DFT results

Cu (space group Fm-3m), ordered alloy with Zn substituting for 1 of 16 Cu atoms, neutral Cu15Zn cell of space group Im-3m, uniaxial tension along [110], other stress components relaxed | DFT (r2SCAN) | distance between the Cu-Cu neighbours that the load stretches most (at 8.1% tensile strain) 2.741 Å | distance between the Cu-Cu neighbours that the load stretches most (at 8.8% tensile strain) 2.758 Å | distance between the Cu-Cu neighbours that the load stretches most (at 10% tensile strain) 2.793 Å